DFT results

We ran WC on Na2CdBr2Cl2 (Cmmm) (remark: doubtful: it includes the strain energy of another functional's geometry) and found that its energy of mixing from Na2CdBr4 and Na2CdCl4 in the Cmmm structure is -7.323 meV/atom.